Calculated properties

At the revTPSS level, GeSiO4 (Ima2) (on the lattice of SnSiO4) shows a calculated band gap of 3.03 eV.
According to PBE, monoclinic TiGeO4 (P2_1/c, #14) (on the lattice of SnGeO4) has a mean distance to the nearest neighbour of 1.973 Å and a mean distance from the Ti site to its 6 nearest neighbours of 2.026 Å.